First-principles data

LiPbF<sub>3</sub> (space group R-3c) / DFT (r2SCAN) / net magnetization 0.00 μB per atom
Li5Mn2O2F5 (space group I4/mmm) / r²SCAN+U / net magnetization 0.00 μB per atom
Zr4AsSBr4 (space group P-3m1) / vdW-DF3-opt2 / net magnetization 0.00 μB per atom
Ti<sub>2</sub>Ir<sub>2</sub>ZnSn<sub>2</sub> (space group I-42d) / DFT (r2SCAN) / net magnetization 0.00 μB per atom
Rh<sub>6</sub>Cu<sub>3</sub>Al<sub>46</sub> (space group I4) / DFT (r2SCAN) / net magnetization 0.00 μB per atom
Cd<sub>3</sub>PbO (space group Pm-3m) / r²SCAN+rVV10 / net magnetization 0.00 μB per atom
NaZn<sub>2</sub>Bi<sub>2</sub> (space group I4/mmm) / r²SCAN+rVV10 / net magnetization 0.00 μB per atom
NaAgTe (space group Pnma) / r²SCAN+rVV10 / net magnetization 0.00 μB per atom
Hf<sub>2</sub>BN (space group R-3m) / DFT (r2SCAN) / net magnetization 0.00 μB per atom
Be<sub>2</sub>ZnP<sub>2</sub> (space group R3m) / DFT (r2SCAN) / net magnetization 0.00 μB per atom
gamma-GeSe / rev-vdW-DF2 / net magnetization 0.00 μB per atom
Tl<sub>3</sub>VO<sub>4</sub> (space group I-43m) / r²SCAN+rVV10 / net magnetization 0.00 μB per atom
PrPaB<sub>4</sub>C<sub>4</sub> (space group P4/m) / DFT (r2SCAN) (remark: 4f moments left out; the magnetic order is undecided) / net magnetization 0.09 μB per atom
IrBe<sub>3</sub> (space group P6<sub>3</sub>/mmc) / DFT (r2SCAN) / net magnetization 0.00 μB per atom
LiFe2Si (space group Pmmn) / DFT (r2SCAN) / net magnetization 0.00 μB per atom
SbSeI (space group Pnma) / HSE06+D3 / net magnetization 0.00 μB per atom